Hf$_6$Pd$_8$Al$_3$Sn$_3$ (No. 115) by the RPA on formation and cohesion (on r2SCAN's orbitals) -> cohesive energy E$_{coh}$ from ACFDT-RPA 5.07 eV/atom